Calculated properties

At the hybrid DFT (HSE06) level, the (10-10) surface of InSbSe2 (space group R-3m) (7.2 Å film) shows a calculated smallest direct gap of 0.833 eV. In the lab, bulk Cu2CdGeSe4 (orthorhombic, Pmn21) shows a band gap of 1.2 eV. At the DFT-LDA level, the (010) surface of orthorhombic copper cadmium germanium selenide (13.7 Å thick film) shows a calculated smallest direct gap of 0.287 eV.